[Stillinger-Weber (force field)] Hg6S2SeTe3 (P3m1, #156): volume = 29.6 Å³/atom
[HSEsol] TiNbCo5Pt (Pmm2, #25): volume = 11.6 Å³/atom
[PET-OMAD-S (machine-learned potential)] Pb2Cd2SnS5 (I4mm): volume = 23.1 Å³/atom
[rev-vdW-DF2] ordered Hf0.25Zr0.75S0.75Se1.25 (Cm, #8): volume = 24.2 Å³/atom